First-principles data

## amorphous indium gallium oxide with an atomic In:Ga ratio of 1:2, O atom (bonded to 2 In and 2 Ga; 3.99 Å from the defect) at interstitial H (charge +1; as a hydroxyl; nearest metals Ga at 2.5 Å, In at 2.6 Å, In at 2.6 Å, In at 2.9 Å and In at 2.9 Å)
HSE06 on r²SCAN geometries results
remark: such values missed their lab check; a learned potential made the glass; includes a lasting rearrangement of the glass
nuclear quadrupole coupling constant C_Q of ¹⁷O: 2.91 MHz

## F-covered monoclinic HfO2(-111), 18.3 F atoms/nm², ligand transfer F* + Sn(acac)2 → acac* + SnF(acac), which hands acac to a top Hf atom (originally bonded to 5 F and 3 O), 1.31 nm² surface cell
ωB97M-V//r²SCAN+rVV10 results
remark: r2SCAN+rVV10 missed its lab check on barriers; a lower path may exist; crowded by its periodic images; the starting site has a lower form; the surface is metastable, as it has a lower form
intrinsic barrier from the adsorbed state: 0.23 eV
saddle-point energy relative to the separated reactants: -0.67 eV
activation energy of the reverse reaction, measured from the adsorbed products: 1.40 eV

## Al3Sc, open [11-2] step on the (111) surface, L12 structure, unreconstructed, one layer high, from the vicinal (132) surface with terraces 5.8 Å wide, lowest-energy edge termination in PBEsol at midway chemical potentials, whose least coordinated atom is Sc with 6 neighbours, with 0.33 more Sc atoms per period than the crystal and its terraces would have, mean over the Al atoms with 8 neighbours within 3.46 Å
PBEsol results
outward relaxation perpendicular to the vicinal surface relative to the bulk-terminated position: 0.06 angstrom
average change from bulk in the lengths of bonds to neighboring atoms: -0.1 %

## gaseous BBr3(NCMe), name: (acetonitrile)tribromoboron
ωB97X-D3(BJ) results
zero-point vibrational energy (ZPVE): 1.483 eV